Computed values

Within HSE06 (relaxed in HSE06), F on O's site in amorphous InGaZnO4 of low density (5.53 g/cm³) (at an O site originally bonded to Ga at 1.81 Å, Ga at 1.90 Å, In at 2.14 Å, Fermi level at the conduction band minimum, against ½F2 and ½O2) (remark: a learned potential made the glass; not checked against measurements; one site in one model; includes a lasting rearrangement of the glass) is found to have a defect formation energy E^f[X^q] for q = -1 of 0.45 eV.
Within HSE06, oxygen vacancy near the a-Al2O3/a-InGa3Zn2O8 interface (0.4 Å into the amorphous Al2O3 from interface 2, at a site bonded to 2 Al + 1 Ga + 1 In, Fermi level at the VBM of amorphous InGa3Zn2O8, against O2 molecules) (remark: one site in one model; not checked against measurements) is found to have an E^f (q = +1) of 2.67 eV.
the F-for-O substitution in amorphous In-Zn oxide with 1 In to every 5 Zn (site: O, original coordination: 2 Zn (1.98, 2.01 Å) + 2 In (2.16, 2.23 Å), Fermi level: CBM, reference states: ½F2 and ½O2) was studied in r2SCAN (remark: a learned potential made the glass; not checked against measurements; one site in one model), where its defect formation energy E^f[X^q] for q = +1 equals -1.20 eV.
MoNF2 adsorbed on Mo/N-terminated β-Mo2N(001) was studied in r2SCAN+rVV10//rev-vdW-DF2 (remark: the same calculation in rev-vdW-DF2 missed its lab check), where its reaction energy to form it from solid molybdenum and gaseous HF, NH3 and H2 equals -2.50 eV.
one added water molecule (whole or as two hydroxyls) in amorphous In-Ga-Zn oxide (In:Ga:Zn = 3:1:1) (at a site beside a void where it rests at charge 0 as two hydroxyls, with O bonded to Ga at 1.89 Å, In at 2.23 Å, and O bonded to Ga at 1.97 Å, In at 2.23 Å, Fermi level at the conduction band minimum, against water vapour) was studied in HSE06 (relaxed in HSE06) (remark: a learned potential made the glass; not checked against measurements, and a related check on crystals missed; without dispersion; one site in one model), where its defect formation energy E^f[X^q] for q = 0 equals -0.69 eV.
Within optB88-vdW//rev-vdW-DF2, Ni(CH3N(CH3)CH2CHN(CH3)CH3) adsorbed on Ni/Si-terminated NiSi(010) (axes b < a < c) (remark: the same calculation in rev-vdW-DF2 missed its lab check) is found to have a reaction energy to form it from solid nickel and gaseous CH4, NH3 and H2 of 3.82 eV.
SiHCl adsorbed on Si-terminated tetragonal MoSi2(112) was studied in optB88-vdW//rev-vdW-DF2 (remark: the same calculation in rev-vdW-DF2 missed its lab check), where its reaction energy to form it from the gases SiH4, HCl and H2 equals -1.46 eV.
CH3CHC adsorbed on the Ir (211) facet was studied in optB88-vdW//rev-vdW-DF2 (remark: the same calculation in rev-vdW-DF2 missed its lab check), where its formation energy referenced to gas-phase CH4 and H2 equals 1.81 eV.
CH2NH2 adsorbed on Sc/Si-terminated ScSi(010) (axes c < a < b) was studied in RPBE//rev-vdW-DF2 (remark: the same calculation in rev-vdW-DF2 missed its lab check), where its reaction energy to form it from the gases CH4, NH3 and H2 equals 0.99 eV.
Within RPBE//rev-vdW-DF2, C2H5 on Al/Rh-terminated RhAl(110) (remark: the same calculation in rev-vdW-DF2 missed its lab check) is found to have a formation energy referenced to gas-phase CH4 and H2 of 1.94 eV.
the Al adatom on fcc Al(210) (in a larger cell of 180 sites, ideal cut) was studied in r2SCAN (remark: not checked against measurements; this ideal face wouldn't be stable in equilibrium), where its energy of formation relative to the bulk equals -0.03 eV.
atomic H on O-precovered Rh(111) (7.9 O/nm²) (1.01 nm² surface supercell) was studied in RPBE//rev-vdW-DF2 (remark: the same calculation in rev-vdW-DF2 missed its lab check on clean surfaces; the search may have missed a lower arrangement of the layer), where its formation energy referenced to gas-phase H2 equals -0.03 eV and its ΔΔE_ads vs. clean surface (positive = weaker binding) equals 0.34 eV.